Computed values

crystal	symmetry	method	small-sphere absorption in water over the 400–700 nm range [μm²/μm³]	small-sphere absorption in water over the 700–1350 nm range [μm²/μm³]
Al$_{3}$Ni$_{2}$Mg$_{2}$	C2/m	r2SCAN	14	5.9
InPt$_{2}$Sr$_{5}$	I4/mcm	r2SCAN	31	7.1
Ra$_{5}$HO$_{4}$	C2/m	r2SCAN	1.5	25
InAg$_{2}$Y	P6$_{3}$/mmc	r2SCAN	18	9.6
MgAu6Zn12	R-3	r2SCAN	9.8	2.8
Ni$_{3}$La$_{4}$Sb$_{8}$	P-4m2	r²SCAN+rVV10	20	6.1
Ta2WGe6	C222	r2SCAN	7.5	3.5
Ir$_{2}$Sr$_{3}$Sb$_{4}$	C2/m	r²SCAN+rVV10	18	6.1
Zr$_{5}$HfC$_{5}$	C2/m	r2SCAN	17	5.5
OsCaRa$_{2}$O$_{6}$	Fm-3m	r2SCAN	4.8	4.2
Ag$_{2}$LaCa$_{2}$	P4/mbm	r2SCAN	33	6.5
Pt$_{2}$Pd$_{5}$Zr	Pbam	r2SCAN	14	3.1
Sc$_{2}$Y$_{2}$BCl$_{5}$	C2/m	r2SCAN	20	9.6
In$_{3}$Ir$_{2}$La$_{2}$	C2/m	r2SCAN	14	6.1
Mg6In2N	Fm-3m	r2SCAN	14	5.8
Sn$_{6}$Au$_{4}$K	Fddd	r2SCAN	14	3.8
SnGaAg	Imm2	r2SCAN	12	3.0
α-Sr$_{2}$GeN$_{2}$	-	r2SCAN	5.0	7.8
copper(II) aluminate (CuAl$_{2}$O$_{4}$)	Fd-3m	r2SCAN	3.3	5.2
Zn$_{2}$Rh$_{7}$Ba$_{3}$	R-3m	r2SCAN	17	4.5
NbTa$_{2}$	P-3m1	r2SCAN	17	3.7
AlPdBa	P4/nmm	r²SCAN+rVV10	33	4.6
Al$_{3}$RuCa$_{2}$	P6$_{3}$/mmc	r2SCAN	16	5.7
Sc2Co3Si	R-3m	r2SCAN	17	4.3